Relaxed structures from a DFT study of the aqueous equilibrium [Ce(H2O)8]³⁺ + C2F3O2⁻ ⇌ [Ce(C2F3O2)(H2O)8]²⁺; ligand, in any protonation state: trifluoroacetate

They can include metastable forms and fragments. Learned potentials proposed many of the starting structures.

A dissolved species (2 C, 1 Ce, 3 F, 14 H and 9 O atoms, charge +2, doublet), relaxed in B3LYP-D4 in a continuum of water:
29
pbc="F F F"
Ce 0.212 -0.332 0.02
O -1.314 1.648 0.989
C -1.389 2.182 -0.137
C -2.109 3.559 -0.232
F -2.682 3.744 -1.431
F -3.059 3.698 0.704
F -1.213 4.554 -0.052
O -0.889 1.727 -1.191
O -0.544 -0.958 2.393
O -0.478 -1.043 -2.391
O 1.681 1.714 0.646
O 2.286 -0.336 -1.511
O -2.264 -1.076 -0.156
O 0.324 -2.923 -0.095
O 2.226 -1.148 1.47
H -0.114 -1.723 2.807
H -1.492 -1.058 2.573
H -0.414 -0.331 -3.047
H -0.003 -1.794 -2.779
H 1.461 2.173 1.472
H 2.645 1.611 0.653
H 2.218 -0.867 -2.32
H 3.132 -0.584 -1.105
H -2.422 -1.573 -0.974
H -2.616 -1.628 0.56
H 0.048 -3.368 0.723
H 1.199 -3.289 -0.299
H 2.571 -2.02 1.219
H 3 -0.563 1.491

A dissolved species (2 C, 1 Ce, 3 F, 12 H and 8 O atoms, charge +2, doublet), relaxed in B3LYP-D4 in a continuum of water:
26
pbc="F F F"
Ce -0.364 0.053 0.401
O 0.405 -0.613 -1.985
C 1.076 0.432 -2.16
C 1.794 0.564 -3.535
F 0.922 0.401 -4.547
F 2.742 -0.385 -3.662
F 2.385 1.755 -3.691
O 1.21 1.35 -1.325
O -1.016 -2.43 0.169
O -2.826 -0.127 -0.22
O 1.025 1.413 2.066
O -1.12 -0.684 2.723
O -1.326 2.419 0.309
O 1.837 -1.194 0.824
H 0.54 1.993 2.674
H -1.139 -2.727 -0.748
H -0.478 -0.63 3.45
H -3.336 -0.893 0.088
H -0.676 3.139 0.366
H 1.998 -1.967 0.26
H -0.367 -3.043 0.55
H -2.027 2.65 0.939
H -1.526 -1.563 2.795
H 1.995 -1.5 1.731
H -3.399 0.646 -0.087
H 1.671 0.941 2.616

A dissolved species (2 C, 1 Ce, 3 F, 10 H and 7 O atoms, charge +2, doublet), relaxed in B3LYP-D4 in a continuum of water:
23
pbc="F F F"
Ce 0.666 0.05 -0.406
O -0.888 -1.238 0.966
C -1.627 -0.977 1.955
C -2.41 -2.218 2.491
F -3.202 -1.917 3.528
F -3.185 -2.749 1.525
F -1.556 -3.179 2.896
O -1.797 0.103 2.532
O -1.26 0.886 -1.782
O 3.073 -0.647 -0.095
O 1.127 -0.808 -2.724
O 1.88 2.19 -1.014
O -0.033 1.746 1.292
H 3.752 -0.251 -0.665
H 2.255 2.251 -1.908
H -0.377 2.604 0.998
H -1.08 1.299 -2.642
H 0.566 -0.539 -3.469
H 3.289 -1.592 -0.044
H 1.43 3.036 -0.858
H -1.909 1.459 -1.342
H 2.036 -0.825 -3.066
H -0.748 1.316 1.831

A dissolved species (2 C, 1 Ce, 3 F, 12 H and 8 O atoms, charge +2, doublet), relaxed in B3LYP-D4 in a continuum of water:
26
pbc="F F F"
Ce -0.35 0.049 0.486
O 0.499 -0.731 -1.917
C 0.989 0.396 -2.144
C 1.606 0.632 -3.554
F 0.635 0.981 -4.425
F 2.195 -0.477 -4.029
F 2.518 1.613 -3.549
O 0.989 1.358 -1.343
O -1.055 -2.386 0.251
O -2.297 0.314 -1.143
O 1.157 1.712 1.701
O -0.666 -0.636 2.917
O -1.873 1.889 1.391
O 1.841 -1.197 0.959
H 1.387 1.503 2.62
H -0.826 -2.808 -0.593
H -0.469 -1.553 3.168
H -2.421 -0.384 -1.806
H -2.829 1.726 1.434
H 1.857 -2.14 0.729
H -0.766 -3.007 0.939
H -1.639 2.307 2.236
H -1.517 -0.427 3.336
H 2.214 -1.141 1.853
H -3.18 0.494 -0.781
H 2 1.911 1.261

A dissolved species (2 C, 1 Ce, 3 F, 14 H and 9 O atoms, charge +2, doublet), relaxed in B3LYP-D4 in a continuum of water:
29
pbc="F F F"
Ce 0.188 -0.404 -0.532
O 0.725 1.771 2.618
C -0.375 1.864 2.055
C -1.372 2.932 2.609
F -1.502 3.947 1.728
F -2.597 2.408 2.8
F -0.97 3.458 3.773
O -0.817 1.226 1.065
O -1.154 0.998 -2.236
O 2.038 -0.116 1.217
O 2.306 -1.516 -1.503
O 0.14 -2.511 0.935
O 1.567 1.671 -1.169
O -0.416 -2.004 -2.487
O -2.295 -1.071 -0.261
H 1.667 0.564 1.839
H -0.449 -3.232 0.659
H -1.368 -2.1 -2.647
H 1.608 1.93 -2.103
H -0.698 1.276 -3.047
H 3.099 -1.422 -0.951
H -2.702 -0.714 0.545
H 0.992 -2.933 1.133
H -2.502 -2.019 -0.256
H 2.21 -0.904 1.755
H -1.99 0.605 -2.533
H 2.257 -2.46 -1.725
H 2.488 1.664 -0.86
H -0.075 -2.91 -2.419

A dissolved species (2 C, 1 Ce, 3 F, 14 H and 9 O atoms, charge +2, doublet), relaxed in B3LYP-D4 in a continuum of water:
29
pbc="F F F"
Ce 0.431 -0.393 -0.34
O -1.192 1.106 0.758
C -1.799 1.142 1.86
C -2.742 2.38 2.005
F -2.084 3.525 1.74
F -3.765 2.293 1.127
F -3.271 2.49 3.23
O -1.754 0.341 2.803
O 1.128 1.968 -1.111
O 1.626 -0.684 -2.621
O -0.733 -2.62 -0.929
O -0.068 -1.584 1.881
O 1.989 0.616 1.437
O 2.273 -2.19 -0.067
O -1.37 0.027 -2.142
H 0.61 2.69 -0.72
H 1.111 2.125 -2.068
H 1.435 -0.01 -3.292
H 2.594 -0.761 -2.602
H -0.296 -3.407 -0.565
H -0.852 -2.807 -1.874
H -0.501 -2.447 1.795
H -0.719 -0.995 2.342
H 2.724 1.168 1.126
H 2.372 0.019 2.1
H 3.092 -1.877 0.35
H 2.557 -2.655 -0.871
H -1.268 -0.42 -2.997
H -1.526 0.961 -2.357

A dissolved species (2 C, 1 Ce, 3 F, 14 H and 9 O atoms, charge +2, doublet), relaxed in B3LYP-D4 in a continuum of water:
29
pbc="F F F"
Ce -0.552 0.026 -0.368
O 1.312 0.365 1.269
C 1.877 -0.391 2.1
C 3.225 0.176 2.648
F 4.111 0.35 1.646
F 3.039 1.376 3.232
F 3.796 -0.63 3.554
O 1.513 -1.498 2.523
O -0.858 -1.879 1.3
O -1.969 -1.743 -1.605
O 1.125 -1.742 -1.172
O -0.796 2.475 0.382
O -2.925 0.318 0.586
O -1.679 1.168 -2.41
O 1.26 1.193 -1.795
H 0.895 -2.666 -0.984
H -1.401 3.041 -0.123
H -0.007 -1.899 1.812
H -1.578 2.131 -2.468
H 2.125 1.235 -1.356
H -2.854 -1.461 -1.887
H -3.494 -0.468 0.581
H 1.062 2.106 -2.056
H 0.029 2.98 0.458
H -2.63 1.003 -2.509
H -1.557 -2.123 -2.398
H -0.97 -2.762 0.916
H -3.474 1.038 0.236
H 1.375 -1.722 -2.11

A dissolved species (2 C, 1 Ce, 3 F, 14 H and 9 O atoms, charge +2, doublet), relaxed in B3LYP-D4 in a continuum of water:
29
pbc="F F F"
Ce -0.383 0.041 -0.598
O 1.189 0.362 1.291
C 1.578 -0.334 2.263
C 2.77 0.308 3.044
F 3.192 -0.452 4.063
F 3.822 0.513 2.226
F 2.416 1.508 3.55
O 1.148 -1.423 2.667
O -0.901 -1.946 0.954
O -1.667 -1.658 -2.027
O 1.418 -1.747 -1.061
O -0.232 2.567 -0.024
O -2.526 0.541 0.72
O -1.829 1.328 -2.316
O 1.345 1.009 -2.239
H 1.23 -2.622 -0.686
H 0.128 2.731 0.862
H -0.189 -1.919 1.643
H -1.674 2.285 -2.36
H 1.586 0.467 -3.007
H -1.74 -2.56 -1.674
H -3.075 -0.219 0.97
H 1.144 1.889 -2.595
H -1.073 3.05 -0.052
H -2.79 1.23 -2.219
H -2.559 -1.426 -2.331
H -0.849 -2.824 0.547
H -3.141 1.208 0.375
H 1.662 -1.909 -1.986

A dissolved species (2 C, 1 Ce, 3 F, 16 H and 10 O atoms, charge +2, doublet), relaxed in B3LYP-D4 in a continuum of water:
32
pbc="F F F"
Ce 0.009 -0.276 0.692
O 0.005 1.202 -1.456
C -0.06 0.855 -2.654
C -0.041 2.003 -3.713
F -0.138 3.222 -3.164
F 1.107 1.967 -4.422
F -1.056 1.87 -4.588
O -0.126 -0.299 -3.126
O 1.33 -1.6 -1.101
O -1.261 1.985 0.942
O 1.944 1.452 0.62
O -2.261 -0.629 1.949
O 2.182 -1.276 1.762
O -1.745 -1.235 -0.966
O -0.244 -2.759 1.383
O 0.207 0.436 3.174
H 0.955 -1.301 -1.957
H 2.277 -1.393 -1.14
H -2.165 1.866 1.273
H -1.356 2.394 0.066
H 2.122 1.947 1.435
H 1.767 2.123 -0.059
H -2.2 -1.195 2.736
H -2.941 -1.041 1.393
H 2.878 -0.619 1.922
H 2.039 -1.708 2.62
H -1.34 -1.142 -1.853
H -1.924 -2.182 -0.856
H 0.383 -3.367 0.96
H -1.121 -3.144 1.224
H -0.334 1.198 3.436
H 1.108 0.647 3.466

A dissolved species (2 C, 1 Ce, 3 F, 14 H and 9 O atoms, charge +2, doublet), relaxed in B3LYP-D4 in a continuum of water:
29
pbc="F F F"
Ce -0.202 0.646 0.218
O 0.703 -1.361 -0.956
C 0.425 -2.586 -0.948
C 1.393 -3.455 -1.813
F 1.5 -2.963 -3.063
F 2.632 -3.456 -1.276
F 0.996 -4.731 -1.913
O -0.485 -3.178 -0.348
O -1.817 -1.209 0.932
O 2.098 1.288 -0.709
O 0.681 2.259 2.044
O -2.264 1.706 1.342
O -0.439 2.965 -0.903
O 1.165 -0.666 1.967
O -1.741 0.383 -1.804
H -1.42 -2.034 0.547
H -1.858 -1.354 1.89
H 2.575 2.004 -0.258
H 2.741 0.567 -0.805
H 0.41 3.184 1.93
H 1.647 2.285 2.129
H -3.127 1.329 1.11
H -2.373 2.668 1.269
H 0.378 3.477 -1.021
H -1.078 3.584 -0.515
H 1.084 -1.63 1.891
H 1.007 -0.466 2.904
H -2.323 -0.393 -1.806
H -2.307 1.137 -2.035

A dissolved species (2 C, 1 Ce, 3 F, 12 H and 8 O atoms, charge +2, doublet), relaxed in B3LYP-D4 in a continuum of water:
26
pbc="F F F"
Ce -0.254 -0.508 -0.105
O -0.155 1.968 0.829
C 1.053 2.069 0.53
C 1.774 3.417 0.831
F 1.952 4.11 -0.313
F 1.073 4.19 1.67
F 2.986 3.212 1.372
O 1.741 1.176 -0.016
O -1.991 0.546 -1.649
O 1.54 -2.325 0.086
O -1.323 -2.596 -1.123
O 0.762 -0.449 -2.45
O 0.417 -0.75 2.35
O -2.444 -0.525 1.225
H -1.868 0.43 -2.605
H -2.936 0.4 -1.485
H 1.822 -2.723 -0.753
H 2.359 -2.066 0.538
H -2.256 -2.528 -1.382
H -1.25 -3.43 -0.631
H 0.548 -1.171 -3.062
H 1.725 -0.34 -2.502
H -0.047 -0.187 2.991
H 0.406 -1.643 2.732
H -3.235 -0.144 0.81
H -2.401 -0.132 2.111

A dissolved species (2 C, 1 Ce, 3 F, 16 H and 10 O atoms, charge +2, doublet), relaxed in B3LYP-D4 in a continuum of water:
32
pbc="F F F"
Ce -0.612 0.001 0.343
O 1.38 -0.129 -1.245
C 2.597 0.071 -1.022
C 3.518 -0.155 -2.265
F 4.821 -0.135 -1.953
F 3.306 0.808 -3.186
F 3.261 -1.338 -2.855
O 3.143 0.436 0.034
O -3.167 -0.379 0.077
O 1.344 -0.758 1.875
O -0.353 -2.558 0.06
O -1.178 2.062 -1.151
O 0.936 2.037 0.939
O -1.828 1.762 1.827
O -1.481 -1.142 2.524
O -1.28 -0.811 -2.065
H -3.698 -0.325 0.887
H -3.423 -1.215 -0.342
H 2.146 -0.429 1.417
H 1.452 -1.72 1.933
H -0.67 -3.088 0.808
H -0.827 -2.895 -0.717
H -0.565 2.788 -0.947
H -1.076 1.901 -2.102
H 0.911 2.289 1.875
H 1.846 1.715 0.778
H -2.72 1.512 2.118
H -1.934 2.628 1.402
H -0.957 -0.944 3.317
H -2.401 -0.969 2.776
H -0.506 -0.714 -2.644
H -1.987 -0.306 -2.496

A dissolved species (2 C, 1 Ce, 3 F, 16 H and 10 O atoms, charge +2, doublet), relaxed in B3LYP-D4 in a continuum of water:
32
pbc="F F F"
Ce 0.56 -0.425 0.045
O -1.038 1.52 0.157
C -1.955 1.944 -0.59
C -2.96 2.893 0.137
F -3.609 2.228 1.116
F -3.885 3.401 -0.688
F -2.318 3.927 0.716
O -2.163 1.698 -1.787
O 2.096 -1.817 -1.541
O -1.713 -1.482 -0.632
O 2.318 1.226 -0.91
O 0.403 -2.963 0.661
O 2.638 -1.145 1.451
O -0.728 -0.783 2.28
O 1.255 1.417 1.802
O -0.014 0.16 -2.417
H -0.842 0.701 -2.35
H 1.756 -2.696 -1.775
H 2.315 -1.394 -2.387
H -2.271 -0.887 -1.157
H -2.266 -1.761 0.116
H 3.091 1.406 -0.351
H 2.675 1.023 -1.789
H 1.248 -3.362 0.922
H 0.066 -3.526 -0.054
H 3.197 -0.422 1.776
H 3.243 -1.747 0.988
H -1.378 -0.087 2.464
H -1.226 -1.615 2.304
H 1.195 1.099 2.717
H 0.558 2.089 1.724
H -0.248 -0.617 -2.947

A dissolved species (2 C, 1 Ce, 3 F, 12 H and 8 O atoms, charge +2, doublet), relaxed in B3LYP-D4 in a continuum of water:
26
pbc="F F F"
Ce 0.032 0.04 -0.7
O 0.101 -0.981 1.553
C -0.712 -1.033 2.514
C -0.062 -1.496 3.858
F 0.831 -0.579 4.287
F -0.962 -1.67 4.833
F 0.6 -2.658 3.702
O -1.919 -0.76 2.528
O 2.089 1.083 0.417
O -2.404 -0.156 -0.065
O 1.364 1.198 -2.575
O -1.13 -0.622 -2.863
O -0.66 2.463 -0.458
O 1.565 -1.865 -1.403
H -2.089 -0.771 -2.852
H 1.745 0.616 -3.253
H 2.449 1.891 0.018
H 1.765 -1.966 -2.348
H -1.546 2.711 -0.769
H -2.407 -0.317 0.915
H 2.014 1.272 1.367
H -2.977 0.61 -0.225
H -0.947 -0.126 -3.677
H 0.902 1.896 -3.067
H -0.062 3.153 -0.788
H 2.42 -1.932 -0.947

A dissolved species with 12 outer waters (2 C, 1 Ce, 3 F, 40 H and 22 O atoms, charge +2, doublet), relaxed in B3LYP-D4 in a continuum of water:
68
pbc="F F F"
Ce -1.244 -0.481 -1.034
O -1.883 0.495 -3.175
C -2.035 0.041 -4.343
C -2.168 1.166 -5.419
F -1.061 1.936 -5.441
F -2.349 0.683 -6.656
F -3.212 1.973 -5.141
O -2.087 -1.133 -4.723
O 0.699 -1.277 -2.454
O -2.511 1.439 -0.024
O 0.591 1.287 -0.618
O -3.108 -1.403 0.485
O 1.155 0.158 1.768
O -2.235 -2.462 -2.277
O -0.149 -2.326 0.447
O -1.027 1.747 2.333
H 1.495 -0.689 -2.411
H 1.052 -2.196 -2.43
H -2.062 1.634 0.834
H -2.487 2.279 -0.548
H 0.927 0.927 0.244
H 0.325 2.211 -0.405
H -3.716 -0.689 0.733
H -2.725 -1.734 1.335
H 2.094 0.316 2.038
H 1.067 -0.791 1.596
H -2.13 -2.25 -3.23
H -1.71 -3.272 -2.073
H -0.623 -2.356 1.312
H -0.377 -3.166 -0.023
H -0.268 1.149 2.135
H -1.532 1.26 3.022
O -0.649 -4.428 -1.249
H 0.244 -4.423 -1.671
H -0.861 -5.352 -1.052
O -2.181 0.058 4.225
H -3.122 0.14 4.45
H -1.716 0.105 5.076
O 3.714 0.887 2.242
H 4.179 0.697 3.07
H 3.495 1.857 2.261
O 2.892 3.463 2.233
H 2.07 3.484 2.786
H 2.591 3.665 1.333
O 4.189 -0.642 -0.078
H 4.079 -0.083 0.72
H 3.643 -1.441 0.097
O 2.593 -2.908 0.267
H 2.871 -3.527 0.959
H 1.653 -2.692 0.465
O -0.183 3.767 0.353
H -0.526 3.375 1.178
H 0.465 4.435 0.627
O -2.243 3.752 -1.449
H -1.499 3.998 -0.855
H -2.923 4.427 -1.302
O 1.804 -3.804 -2.187
H 2.282 -3.603 -1.346
H 2.453 -4.179 -2.801
O 0.618 3.497 3.788
H 0.788 3.115 4.662
H -0.018 2.88 3.357
O -1.733 -2.196 2.697
H -1.846 -1.435 3.316
H -1.988 -2.989 3.193
O 2.76 0.505 -2.144
H 2.077 1.006 -1.646
H 3.323 0.113 -1.432

A dissolved species with 12 outer waters (2 C, 1 Ce, 3 F, 40 H and 22 O atoms, charge +2, doublet), relaxed in B3LYP-D4 in a continuum of water:
68
pbc="F F F"
Ce -0.452 0.45 0.065
O -0.185 1.687 -2.192
C -0.13 1.334 -3.39
C 0.603 2.364 -4.31
F 0.067 3.595 -4.188
F 1.905 2.459 -3.962
F 0.559 2.034 -5.609
O -0.556 0.297 -3.928
O 1.281 -0.748 -1.332
O -2.087 2.438 -0.185
O 1.118 2.541 0.219
O -2.924 -0.138 0.999
O 1.642 -0.049 1.638
O -1.775 -0.828 -1.808
O -0.648 -1.983 0.847
O -0.824 1.226 2.552
H 1.149 -1.485 -1.98
H 2.201 -0.808 -1.001
H -2.603 2.603 0.629
H -1.612 3.274 -0.387
H 1.345 2.725 1.157
H 0.65 3.339 -0.119
H -2.912 -1.009 1.426
H -3.559 -0.214 0.242
H 2.452 -0.228 1.105
H 1.58 -0.795 2.28
H -1.352 -0.576 -2.667
H -1.764 -1.808 -1.731
H 0.227 -2.426 0.842
H -1.2 -2.524 0.239
H -1.651 1.747 2.658
H -0.082 1.78 2.875
O 1.871 -3.284 0.969
H 1.807 -3.034 1.918
H 2.486 -2.642 0.58
O -3.366 2.206 2.294
H -3.504 1.285 1.977
H -4.133 2.441 2.837
O -4.357 -0.154 -1.301
H -3.482 -0.411 -1.682
H -4.946 -0.901 -1.485
O 1.411 -2.145 3.436
H 2 -2.101 4.204
H 0.519 -1.843 3.753
O 1.668 2.334 2.902
H 1.899 1.421 2.604
H 2.329 2.601 3.558
O -0.437 4.61 -0.741
H -0.333 4.859 -1.673
H -0.51 5.447 -0.256
O -1.015 -1.106 4.044
H -0.971 -0.251 3.553
H -1.151 -0.86 4.971
O 0.998 -2.818 -3.06
H 0.168 -2.754 -3.557
H 0.866 -3.568 -2.435
O 3.706 -0.397 -0.112
H 4.575 -0.812 -0.006
H 3.856 0.536 -0.416
O 0.619 -4.697 -1.065
H 1.072 -4.319 -0.277
H 0.88 -5.629 -1.112
O -1.832 -3.492 -1.139
H -2.615 -4.053 -1.038
H -1.05 -4.093 -1.165
O 3.599 2.165 -0.947
H 4.197 2.822 -0.56
H 2.713 2.36 -0.556

A dissolved species with 12 outer waters (2 C, 1 Ce, 3 F, 38 H and 21 O atoms, charge +2, doublet), relaxed in B3LYP-D4 in a continuum of water:
65
pbc="F F F"
Ce 0.739 -0.537 0.671
O 1.755 -0.668 2.931
C 1.816 -1.573 3.805
C 2.274 -1.05 5.205
F 2.284 -2.009 6.14
F 3.52 -0.536 5.136
F 1.46 -0.066 5.639
O 1.573 -2.782 3.696
O 0.944 -2.983 1.016
O -1.061 -1.866 -2.321
O 1.48 -1.447 -1.653
O -0.554 1.232 1.969
O -1.712 -1.049 0.153
O -0.016 1.079 -1.309
O 2.507 1.249 0.607
H 0.57 -1.563 -2.052
H -1.441 1.343 1.569
H 1.124 -3.117 1.976
H -0.471 1.921 -1.054
H 2.701 1.485 -0.33
H -1.113 -2.818 -2.562
H -1.626 -1.356 -0.791
H 2.085 2.057 0.981
H -0.084 2.076 1.799
H -0.61 0.638 -1.936
H -1.467 -1.314 -3.035
H 0.23 -3.633 0.75
H -2.23 -0.216 0.142
H 1.927 -0.775 -2.192
O -2.181 -0.052 -3.974
H -1.569 0.663 -4.207
H -2.83 0.351 -3.343
O 2.455 1.984 -2.039
H 2.88 1.641 -2.839
H 1.543 1.608 -2.01
O -2.933 1.477 0.356
H -3.681 1.765 0.901
H -2.455 2.295 0.074
O 2.405 4.491 -0.87
H 1.927 5.131 -1.418
H 2.448 3.668 -1.409
O -4.018 0.828 -2.167
H -4.537 1.602 -2.433
H -3.655 1.057 -1.281
O -0.674 -4.567 -2.466
H 0.316 -4.519 -2.482
H -0.923 -5.263 -3.094
O -1.192 3.383 -0.428
H -1.3 4.158 -0.999
H -0.513 3.621 0.246
O 1.384 4.92 3.607
H 2.17 4.606 4.081
H 1.527 5.875 3.506
O -3.077 -3.183 1.249
H -3.93 -3.263 0.797
H -2.673 -2.357 0.892
O -0.967 -4.711 0.304
H -1.795 -4.253 0.582
H -0.976 -4.714 -0.68
O 0.997 3.542 1.263
H 1.156 4.075 2.078
H 1.509 3.979 0.534
O 2.019 -4.149 -2.223
H 2.56 -4.23 -3.022
H 1.98 -3.184 -2.035

A dissolved species with 12 outer waters (2 C, 1 Ce, 3 F, 38 H and 21 O atoms, charge +2, doublet), relaxed in B3LYP-D4 in a continuum of water:
65
pbc="F F F"
Ce 0.37 -0.155 0.251
O 2.234 -0.695 1.913
C 2.745 -1.799 2.246
C 4.26 -1.698 2.613
F 4.758 -2.85 3.081
F 4.982 -1.355 1.526
F 4.471 -0.753 3.549
O 2.215 -2.914 2.306
O -0.34 -2.234 1.558
O -1.293 -1.204 -1.462
O 1.603 -2.134 -0.868
O 0.748 2.099 1.516
O -1.805 0.373 1.502
O -0.447 1.714 -1.362
O 2.42 0.813 -0.945
H 0.936 -2.836 -1.051
H 0.935 1.856 2.457
H 0.497 -2.668 1.844
H 0.189 2.465 -1.421
H 2.523 0.322 -1.792
H -1.105 -2.178 -1.517
H -2.569 0.132 0.931
H 2.273 1.751 -1.207
H -0.126 2.561 1.525
H -1.353 2.088 -1.237
H -1.056 -0.838 -2.345
H -0.96 -2.949 1.298
H -1.879 1.349 1.627
H 1.894 -1.817 -1.751
O 1.676 3.413 -1.542
H 1.96 3.94 -2.302
H 1.968 3.896 -0.727
O -3.606 -0.146 -0.524
H -4.406 -0.687 -0.59
H -2.88 -0.648 -0.971
O 2.235 -0.773 -3.187
H 2.814 -0.907 -3.952
H 1.372 -0.439 -3.533
O -0.778 -5.462 -3.598
H -1.188 -5.034 -4.367
H 0.079 -5.78 -3.927
O -0.53 -3.789 -1.427
H -0.624 -4.393 -2.2
H -1.059 -4.166 -0.691
O -3.017 2.506 -0.907
H -3.533 2.974 -1.579
H -3.405 1.601 -0.834
O 1.501 1.134 3.943
H 0.775 0.772 4.473
H 1.827 0.379 3.413
O -2.017 -4.338 0.834
H -2.972 -4.179 0.767
H -1.927 -5.135 1.38
O -0.287 0.19 -3.608
H -0.352 0.908 -2.93
H -0.732 0.517 -4.404
O -1.778 3.118 1.494
H -2.309 3.131 0.669
H -2.241 3.679 2.161
O -2.953 4.639 3.459
H -3.825 4.318 3.738
H -3.103 5.566 3.216
O 2.389 4.234 0.928
H 1.825 3.485 1.241
H 1.981 5.031 1.299
